{"compound": "NbTaAlYO8", "space_group": "P2", "system": "ε_[010] = +2%, uniaxial", "method": "GGA-PBE", "electron effective mass [m_e]": 2.89}
{"compound": "Sn2Rb2O5", "space_group": "P4/mmm", "method": "GGA-PBEsol", "remark": "doubtful: it includes the strain energy of another functional's geometry", "formation energy [eV/atom]": -1.52}
{"compound": "Se", "space_group": "Pm-3m", "method": "r²SCAN+D3(BJ)", "density of states within about 0.2 eV of the Fermi level [states/eV per atom]": 0.467, "mean Fermi velocity [10⁵ m/s]": 16.78, "energy relative to the P3221 structure [meV/atom]": 211.8}
{"compound": "Co3Fe", "space_group": "Cmmm", "method": "DFT-LDA", "density of states within about 0.2 eV of the Fermi level [states/eV per atom]": 1.928, "mean Fermi velocity [10⁵ m/s]": 2.121, "spin polarisation near the Fermi level [%]": 17.73, "largest spin moment on one atom [μB]": 1.583}
{"compound": "TaBiTe4", "space_group": "P-6m2", "system": "-2.25% axial strain along [11-20] at fixed cross-section", "method": "rev-vdW-DF2", "mean distance to the nearest neighbour [Å]": 2.972, "shortest distance from Bi to its first shell of neighbours [Å]": 3.136, "longest distance from Bi to its first shell of neighbours [Å]": 3.156}
{"compound": "β-Si3N4", "space_group": "P63/m", "system": "P63 before optimization", "method": "DFT-LDA", "energy relative to the P63/m structure [meV/atom]": 0.00}
{"compound": "cuprite (Cu2O)", "system": "biaxially strained by +1% in the (111) plane", "method": "r²SCAN", "remark": "doubtful: it includes the strain energy of another functional's geometry", "energy relative to the unstrained cell [meV/atom]": 1.155}
{"compound": "L12 NiFe3", "method": "SevenNet-0 (machine-learned potential)", "formation energy [eV/atom]": -0.05}
{"compound": "ZnSiN2", "space_group": "R3m", "system": "-2.25% axial strain along [11-20] at fixed cross-section", "method": "GGA-PBEsol", "lowest optical phonon at the zone centre (negative if imaginary) [cm⁻¹]": 157.4}
{"compound": "NiPtMo", "space_group": "Imm2", "system": "ε_[001] = -1%, uniaxial", "method": "SevenNet-0 (machine-learned potential)", "volume [Å³/atom]": 13.9}
{"compound": "Ti4MgO8", "space_group": "R-3m", "system": "biaxially strained by +1.5% in the (0001) plane", "method": "GFN1-xTB (tight binding)", "volume [Å³/atom]": 10.1}
{"compound": "Y2ScInN4", "space_group": "I-4m2", "system": "+1.5% biaxial strain in the (001) plane", "method": "HSE", "calculated smallest direct gap [eV]": 1.873}
{"compound": "CuAu-ordered InGaP2", "space_group": "P-4m2", "method": "GFN1-xTB (tight binding)", "lowest optical phonon at the zone centre (negative if imaginary) [cm⁻¹]": 69.27}
{"compound": "CrSbCo2O6", "space_group": "Cmcm", "method": "PBE+U", "largest spin moment on one atom [μB]": 2.700}
{"compound": "CrV2Zn2O8", "space_group": "Cmce", "method": "r²SCAN", "largest spin moment on one atom [μB]": 3.050}
{"compound": "Mo4S3Se4Te", "space_group": "Pm", "method": "PBE+D3(BJ)", "remark": "doubtful", "electron effective mass [m_e]": 0.79}
{"compound": "SnGeTiSiO8", "space_group": "Imm2", "method": "GGA-PBE", "hole mass (harmonic mean over directions) [m_e]": 1.653}
{"compound": "YSc2N3", "space_group": "Immm", "system": "+1% uniaxial strain along [100], other dimensions held", "method": "r²SCAN", "lowest optical phonon at the zone centre (negative if imaginary) [cm⁻¹]": 139.3}
{"compound": "Nb2W2S5Se3", "space_group": "P3m1", "method": "GFN1-xTB (tight binding)", "density of states within about 0.4 eV of the Fermi level [states/eV per atom]": 0.526}
{"compound": "NiAl2", "space_group": "Fm-3m", "method": "GGA-PBEsol", "formation energy [eV/atom]": -0.44}
{"compound": "ordered AlP0.5As0.5", "space_group": "R3m", "method": "rSCAN", "electron effective mass [m_e]": 0.32}
{"compound": "Ta2AgCuO6", "space_group": "R32", "method": "GW (G0W0@PBE)", "calculated smallest direct gap [eV]": 1.523}
{"compound": "CaF2", "space_group": "Fm-3m", "method": "r²SCAN", "electron effective mass [m_e]": 0.56}
{"compound": "MnRuP2", "space_group": "P21/m", "system": "-4.5% biaxial strain in the (100) plane", "method": "GGA-PBEsol", "longest distance from Mn to its first shell of neighbours [Å]": 2.279, "strain normal to the (100) plane [%]": 3.977}